## YSc3Rh [Pmmn]
r2SCAN results
remark: metallic, and in good metals electrons carry most of the heat
bulk over shear modulus: 2.77
longitudinal sound speed: 4.43 km/s
transverse sound speed: 2.19 km/s
mean sound speed: 2.45 km/s
Debye temperature: 255 K
minimum lattice thermal conductivity: 0.60 W/(m K)

## hafnium nickel germanide (Hf$_6$NiGe$_2$) [P$\bar{6}$2m]
r2SCAN results
mean Bader charge (Hf): 0.98 e
mean Bader charge (Ni): -2.11 e
mean Bader charge (Ge): -1.88 e

## K$_2$Np(PO$_4$)$_2$ [P$\bar{3}$]
HSE06 results
calculated least direct gap: 4.05 eV

## titanium manganese antimonide (TiMnSb) [Pnma]
r2SCAN results
site moments (Ti): -1.19 μB
site moments (Mn): 3.46 μB

## Y10Al3Sb3 [P-62m]
r2SCAN results
mean Bader charge (Y): 1.32 e
mean Bader charge (Al): -2.23 e
mean Bader charge (Sb): -2.08 e

## MgPtAgIn intermetallic [F$\bar{4}$3m]
r2SCAN results
electrons per atom (filled shells, In 5p): 2.8
band centre from the Fermi level (filled shells, In 5p): -3.56 eV

## zinc indium tin sulfide (ZnInSnS$_4$) [Imma], 119Sn Mössbauer spectroscopy
r2SCAN results
isomer shift against CaSnO3 or SnO2 (Sn): 2.69 mm/s
quadrupole splitting (Sn): -0.06 mm/s
field gradient Vzz (Sn): 0.67 ×10²¹ V/m²
field gradient's asymmetry (Sn): 0.05

## scandium magnesium oxide (Sc$_6$Mg$_3$O) [R$\bar{3}$m]
r2SCAN results
field gradient Vzz (Mg): 0.77 ×10²¹ V/m²
field gradient's asymmetry (Mg): 0.09
quadrupole coupling size (Mg): 3.70 MHz
highest NQR line (Mg): 1.11 MHz

## Sb$_4$Se$_3$S$_3$ [Pmc2$_1$]
r2SCAN+rVV10 results
bulk modulus: 30 GPa

## niobium iridium indium antimonide (Nb$_2$Ir$_2$InSb) [I$\bar{4}$2d]
r2SCAN results
mean Bader charge (Nb): 1.40 e
mean Bader charge (Ir): -1.68 e
mean Bader charge (In): 0.35 e
mean Bader charge (Sb): 0.21 e

## Nd$_4$GaSbS$_9$ [Aea2]
r2SCAN shifted to the HSE06 gap results
refractive index at long wavelengths: 2.63
electronic permittivity: 6.90
refractive index at 589 nm: 2.82
birefringence at long wavelengths: 0.124
birefringence at 589 nm: 0.166
Abbe number: 10

## OsSbTe [P2$_1$/c]
r2SCAN results
gap slope with pressure: 13.1 meV/GPa
calculated gap slope with log volume: -1.72 eV
calculated least direct gap slope with log volume: -2.27 eV
hydrostatic bulk modulus: 131 GPa

## B2 TmCd
r2SCAN results
permittivity at 633 nm (ε1): -0.81
permittivity at 633 nm (ε2): 17

## calcium zirconium antimonide (CaZrSb) [P4/nmm]
r2SCAN+rVV10 results
unscreened plasma energy of free electrons: 2.68 eV
least unscreened plasma energy over polarisations: 0.57 eV
lowest plasmon: 14.90 eV
interband onset: 0.49 eV
sunlight absorbed by an opaque piece: 58 %
daylight through a 10 nm film: 42 %

## Cu$_2$ZnGeSe$_2$S$_2$ [Pmn2$_1$]
r2SCAN results
gap slope with pressure: 52.5 meV/GPa
calculated gap slope with log volume: -3.86 eV
calculated least direct gap slope with log volume: -3.86 eV
hydrostatic bulk modulus: 73.6 GPa

## Tl$_2$CS$_3$ [C2/c]
r2SCAN+rVV10 results
elastic constant (C11): 40.0 GPa
elastic constant (C12): 21.2 GPa
elastic constant (C13): 17.3 GPa
elastic constant (C22): 23.2 GPa
elastic constant (C23): 11.4 GPa
elastic constant (C33): 38.0 GPa